Simulation summary

Within r2SCAN+SOC, tetragonal MoCuAl in P4/nmm is found to have a volume of 14.0 A^3/atom.
rhombohedral VFeO3 in R3c was studied in BEEF-vdW, where its volume equals 10.2 A^3/atom.
Within vdW-DF3-opt1, tetragonal Pb2InO3F in P4/nmm is found to have a volume of 15.9 A^3/atom.
Within DFT (r2SCAN), Pd2AuZn3 in P4/mmm (+1% biaxial strain in the (001) plane) is found to have a volume of 14.6 A^3/atom.